According to PET-OMAD-S+D3(BJ) (machine-learned potential), AlO4W (space group C2/m) ((001)-plane biaxial strain: +1%) (remark: without LO-TO splitting) has a highest phonon wavenumber at q = 0 (without LO–TO splitting) of 871 1/cm.
At the r²SCAN-L level, Ca2SiZn (space group Amm2) shows a mean density of states in a window of roughly ±0.2 eV centred on EF of 0.491 states/eV per atom and a Fermi-surface average of vF of 3.559 10⁵ m/s.
According to r²SCAN+rVV10, Ti3Zn4Zr (space group P4mm) (remark: doubtful: it includes the strain energy of another functional's geometry) has a formation energy of -0.17 eV/atom.
At the SevenNet-0 (machine-learned potential) level, Mn3Ni6Pd2Pt (space group C2/m) shows a volume per atom of 12.5 Å^3/atom.
At the rVV10 level, Ga2S2Se3 (space group Cm) shows a reciprocal of the direction-averaged inverse hole effective mass of 0.348 m_0 and a highest phonon frequency at q = 0 for the cell used in the calculation of 319.5 1/cm.
At the r²SCAN+D3(BJ) level, CH4 (space group C2/c) (at 2 GPa) (remark: without LO-TO splitting) shows a highest phonon wavenumber at q = 0 (without LO–TO splitting) of 3194 1/cm.
According to PET-OMat-S (machine-learned potential), Heusler Cu2InY (remark: without LO-TO splitting) has a highest phonon wavenumber at q = 0 (without LO–TO splitting) of 183 1/cm.
At the TPSS level, PtAu3 (space group P4/mmm) shows a mean density of states in a window of roughly ±0.2 eV centred on EF of 0.399 states/eV per atom and a Fermi-surface average of vF of 8.242 10⁵ m/s.
According to MACE-MPA-0 (machine-learned potential), CuPd2Sn (space group I4/mmm) has an elastic modulus C44 of 61.80 GPa, a Poisson's ratio (Voigt–Reuss–Hill average) of 0.353, a vL (polycrystal) of 4.218 km/s, a polycrystalline transverse sound velocity of 2.012 km/s and a ΘD (elastic) of 269.3 K.
According to r2SCAN meta-GGA, InMnO3 (space group P63/mmc) (external pressure of 3 GPa) has a lowest ω_opt(Γ) (< 0 if imaginary) of 88.23 1/cm.
At the MACE-MPA-0 (machine-learned potential) level, Hf3CuAl3Si2 (space group P-62m) shows a formation energy of -0.55 eV/atom.
According to TM, O4PtTe (space group I-4) has a CBM effective mass of 0.63 m_0.
At the r2SCAN meta-GGA level, InO3Pb (space group P-31m) (remark: without LO-TO splitting) shows a highest phonon wavenumber at q = 0 (without LO–TO splitting) of 630 1/cm.
According to rVV10, S6SnTiZr (space group Cm) ((001)-plane biaxial strain: -1.6%) has an elastic strain energy of 3.289 meV atom⁻¹ and a mean in-plane stress (negative in compression) of -1.506 GPa.
At the r2SCAN meta-GGA level, FeGaInMn (space group Pmmm) ((010)-plane biaxial strain: -1%) (remark: without LO-TO splitting) shows a highest phonon wavenumber at q = 0 (without LO–TO splitting) of 229 1/cm.
At the r2SCAN meta-GGA level, BaGa4O8Sr (space group P-31m) shows a highest phonon frequency at q = 0 for the cell used in the calculation of 854.5 1/cm.
At the TASK level, InK3O6Tl2 (space group C2/m) shows a calculated minimum direct band gap of 2.460 eV.
At the HSE06 hybrid DFT level, AgCdCuSiTe4 (space group I-4) ((110)-plane biaxial strain: -1%) (remark: without LO-TO splitting) shows a highest phonon wavenumber at q = 0 (without LO–TO splitting) of 364 1/cm.
According to HSE12, AlPd2Y (space group P63/mmc) has a volume per atom of 18.7 Å^3/atom.
According to DFT (PBEsol), BaBiCuSe3 (space group P21/m) has a lowest ω_opt(Γ) (< 0 if imaginary) of 34.42 1/cm.
At the OFR2 level, AgAl2Cu (space group R3m) (remark: doubtful) shows a Fermi-surface average of vF of 7.546 10⁵ m/s.
At the DFT-LDA level, In2SiGeS6 (space group Cm) shows a CBM effective mass of 0.38 m_0.
According to r2SCAN meta-GGA, Cu3P (space group Pm-3m) has a calculated Eg of 0.59 eV.
At the MS0 level, O2RbSc (space group P63/mmc) shows a formation energy of -2.62 eV/atom.
At the AM05 level, Be4IrGa (space group F-43m) shows a calculated minimum direct band gap of 0.604 eV.
At the DFT-LDA level, Ga3Pd2Sc3Si (space group P-62m) (constrained to the Sc3Pd2Al3Si lattice) shows a calculated Eg of 0.00 eV.
According to HSE06 hybrid DFT, Co2C (space group Pnnm) (-2.4% uniaxial strain along [100]) has a lowest ω_opt(Γ) (< 0 if imaginary) of 145.6 1/cm.
According to DFT (PBEsol), WRh (space group P4/nmm) has a lowest ω_opt(Γ) (< 0 if imaginary) of 89.48 1/cm.
According to MACE-MPA-0+D3(BJ) (machine-learned potential), PbTe4Zn3 (space group R3m) has a formation energy of -0.29 eV/atom.
At the PET-OMat-S+D3(BJ) (machine-learned potential) level, RbCdSbBr2Cl4 (space group C2) shows a formation energy of -1.38 eV/atom.
At the MACE-MPA-0 (machine-learned potential) level, RuY2Zn (space group P4/mmm) shows a polycrystalline shear modulus in the Voigt-Reuss-Hill approximation of 34.02 GPa, a modulus of elasticity (Hill average) of 88.27 GPa, an elastic modulus C11 of 140.8 GPa, an elastic modulus C12 of 55.55 GPa, an elastic modulus C13 of 54.49 GPa and an elastic modulus C33 of 76.01 GPa.
According to HISS+SOC, CuMgSi2Sr (space group I-4m2) has a calculated Eg of 0.00 eV.